Calculated properties

We ran DFT (PBEsol) on AuAg (Fd-3m, #227) and found that its formation energy is -0.04 eV atom⁻¹. As measured, Ag0.5Au0.5 (alloy, Fm-3m) has a formation enthalpy of -0.95 kcal/mol, or -0.0412 eV/atom (solid solution).
We ran PET-OMAD-S+D3(BJ) (machine-learned potential) on CsNaK4I6 (C2/m, #12) and found that its S-wave velocity of the polycrystalline material is 1.319 km s⁻¹ and its Θ_D (elastic) is 128.3 K.